Calculated properties

r²SCAN gives the (1 1 1) surface plane of Au2Cd3In (space group Pmc2_1, orthorhombic) a surface energy of 0.65 J/m².
HSE06 with spin-orbit coupling gives Ga2Te3 (space group Cc) a band gap by HSE06 with spin-orbit coupling of 1.05 eV.
r²SCAN gives the (105) surface of Th5SiS4 (space group Immm) a surface energy of 0.90 J/m².
r2SCAN+rVV10 predicts that Sr10Sb4O3 (space group I4/mmm, tetragonal) has a magnetic moment of 0.00 μB per atom.
r2SCAN+rVV10 gives the (01-12) surface of Y2TeS2 (space group P-3m1) a surface energy of 0.67 J/m².
HSE06 predicts that CdAl4O7 (space group C2/c, monoclinic) has a volume of 12.2 Å³ per atom.
r2SCAN+U predicts that V4O5(PO4)2 (space group P1, triclinic) has a calculated least direct gap of 1.24 eV.
r²SCAN gives Pd5B2 (space group C2/c, monoclinic) a magnetic moment of 0.00 μB per atom.
r2SCAN+rVV10 predicts that the (1 2 0) surface plane of Sr5In2Bi6 (space group Pbam, orthorhombic) has a surface energy of 0.52 J/m².
r²SCAN gives Sr3Zn3Al (space group Cmcm, orthorhombic) (spin-orbit: if heavy) a phonon-limited resistivity at 300 K along the best direction in r2SCAN, with any correction for spin-orbit coupling of 35.17 μΩ cm, a ratio of the highest to the lowest resistivity by direction in r2SCAN, with any correction for spin-orbit coupling of 4.26, a phonon-limited resistivity at 77 K by Ziman's formula of 11.76 μΩ cm, a rise of the phonon-limited resistivity with temperature at 300 K in r2SCAN, with any correction for spin-orbit coupling of 0.348 % per K, a Drude lifetime of the electrons at 300 K in r2SCAN, with any correction for spin-orbit coupling of 9.9 fs and a plasma energy in r2SCAN, with any correction for spin-orbit coupling of 2.88 eV.
HSE06 gives La2Sn2O7 (space group Fd-3m) (temperature: 300) a lattice thermal conductivity in its best direction at 300 K by the Boltzmann equation in HSE06 of 6.45 W/(m K), a mean lattice thermal conductivity with one isotope of each element at 300 K by the Boltzmann equation in HSE06 of 6.49 W/(m K), a share of the heat-carrying phonons' scattering that is by four-phonon collisions at 300 K by the Boltzmann equation in HSE06 of 7.0 %, a free path beyond which half of the heat is carried at 300 K by the Boltzmann equation in HSE06 of 115.5 nm, a lattice thermal conductivity along a at 300 K by the Boltzmann equation in HSE06 of 6.45 W/(m K) and a lattice thermal conductivity along b at 300 K by the Boltzmann equation in HSE06 of 6.45 W/(m K).
HSE06 gives BeZnSi2As4 (space group I-4, tetragonal) a calculated band gap of 1.76 eV.
DD-r2SCANH with spin-orbit coupling predicts that walstromite (BaCa2Si3O9) has an excess of the least direct gap over the band gap by DD-r2SCANH of 0.00 eV.
r²SCAN predicts that RuAs3O7 (space group C2221) has a volume of 13.0 Å³ per atom.
r²SCAN gives Y2Ni4ZnSi3 (space group P-4m2, tetragonal) a least Grüneisen parameter of a zone-centre line above 50 cm⁻¹ of 1.51, a highest zone-centre line's Grüneisen parameter of 2.06, a highest zone-centre line's slope with pressure of 5.31 cm⁻¹ per GPa, a highest vibration at Γ, without the longitudinal shift of 366 cm⁻¹, a highest Raman-active line's slope with pressure of 5.31 cm⁻¹ per GPa and a bulk modulus under hydrostatic pressure of 142 GPa.
HSE06 gives rock-salt SrO a lattice thermal conductivity in its best direction at 300 K by the Boltzmann equation in HSE06 of 11.68 W/(m K).